DFT results

crystal & space group & case & functional & remark & result \\
\hline
CdI2-type CaI$_2$ & P-3m1 & free-standing 2D crystal, 4 ML & HSE12 & - & ionisation energy 7.50 eV \\
Nb$_7$S$_{12}$ & C2/m & free-standing 2D crystal, 2 ML & r2SCAN+D3(BJ) & - & theoretical bandgap energy 0.00 eV \\
Sc4HfNi5 & P4/mmm & (110) surface, 8.8 Å film & HSE06 & - & vacuum work function 3.51 eV \\
Ir$_6$NiRu & Cmmm & - & PET-OMat-S (machine-learned potential) & - & energy of mixing ΔE$_{mix}$ (reference states: Ir$_3$Ni and Ir$_3$Ru, both in space group I4/mmm) 11.52 meV per atom \\
Pt2CuAl & P4/mmm & In substituting for Cu, 8.33% In & r²SCAN & - & unit cell dimension a 3.982 Å; unit cell dimension c 3.518 Å; average distance from the dopant site to its 12 nearest neighbors 2.787 Å; relative change in volume per atom 1.413 % \\
Pb$_6$CdTe$_7$ & I4/mmm & silver-for-lead substitution (site 2 of 3), 1 in every 12 substituted & r²SCAN & - & unit cell dimension a 4.542 Å; unit cell dimension c 45.02 Å; average distance from the dopant site to its 6 nearest neighbors 3.188 Å; relative change in volume per atom -2.171 % \\
(010) ScZrCoSi$_2$ surface & C2/m & 7.7 Å slab & PBEsol & - & near-Fermi-level density of states (DOS, window half-width ≈ 0.2 eV) 0.921 states/eV per atom \\
(001) YbB$_{12}$ surface & Fm-3m & 11.2 Å slab & r²SCAN & - & average nearest-neighbor distance ⟨d$_{NN}$⟩ 1.757 Å; slab thickness d between the centres of the outermost atoms 9.711 Å; closest atom–atom distance 1.635 Å \\
ScSeCl & - & neutral missing scandium atom in a sheet, 36-atom host supercell & HSE12 & doubtful & theoretical largest eigenvalue gap in the neighborhood of the Fermi level 1.280 eV \\
Fe$_2$CoNi$_5$ & Pbam & - & r²SCAN & - & near-Fermi-level density of states (DOS, window half-width ≈ 0.4 eV) 0.536 states/eV per atom; spin polarization near E$_F$ -49.59 %; largest atomic spin magnetic moment 3.133 Bohr magnetons \\
(010) BaAuSbSe$_3$ surface & P2$_1$/m & 4.1 Å slab & PET-MAD-S 1.6 (machine-learned potential) & - & surface energy 0.28 J m-2 \\
TiVO4 & I41md & - & MACE-MPA-0 (machine-learned potential) & - & volume per atom 10.5 Å^3/atom \\
(11-20) ordered In$_{0.25}$Al$_{0.75}$As$_{0.5}$Sb$_{0.5}$ surface & P3m1 & 10.6 Å slab & HSE06 & - & theoretical E$_g$ (direct) 1.571 eV \\
(11-20) Sc$_2$HfIr$_2$ surface & P-3m1 & 8.9 Å slab & PBEsol & - & surface energy 1.82 J m-2 \\
V2CS & R-3m & (11-20) surface, 9.1 Å film & SevenNet-l3i5 (machine-learned potential) & - & surface energy 1.97 J m-2 \\
MgAg$_8$In$_2$ & C2/m & - & PET-OMat-S (machine-learned potential) & - & wavenumber of the lowest-lying optical phonon at the Brillouin zone centre (negative if imaginary) 56.12 cm-1 \\